Computed values

At the r2SCAN+rVV10 level, Rb2KNpSe4 (P2/m) shows an average Rb Bader charge of 0.79 e, an average K Bader charge of 0.78 e, an average Np Bader charge of 1.90 e and an average Se Bader charge of -1.07 e. At the r2SCAN level, Li3CrO4Cl (P4/nmm) shows an average Li Bader charge of 0.91 e, an average Cr Bader charge of 2.21 e, an average Cl Bader charge of -0.87 e and an average O Bader charge of -1.02 e. At the r2SCAN level, Pt6AgZn10 (P-31m) shows an average Pt Bader charge of -0.92 e, an average Ag Bader charge of 0.06 e and an average Zn Bader charge of 0.55 e. At the r2SCAN level, CoIrCuGe (F-43m) shows an average Co Bader charge of 0.27 e, an average Ir Bader charge of -0.93 e, an average Cu Bader charge of 0.22 e and an average Ge Bader charge of 0.43 e. At the r2SCAN level, Ca2PdAl3 (R-3m) shows an average Ca Bader charge of 1.30 e, an average Pd Bader charge of -1.88 e and an average Al Bader charge of -0.24 e. According to r2SCAN+rVV10, La3GaTe2 (Fddd) has an average La Bader charge of 1.50 e, an average Ga Bader charge of -1.79 e and an average Te Bader charge of -1.35 e. At the r2SCAN+U level, MgV2O5 (Cmcm) shows an average Mg Bader charge of 1.77 e, an average V Bader charge of 2.13 e and an average O Bader charge of -1.20 e. At the r2SCAN level, Y3Ru2Si4 (C2/m) shows an average Y Bader charge of 1.66 e, an average Ru Bader charge of -1.33 e and an average Si Bader charge of -0.58 e.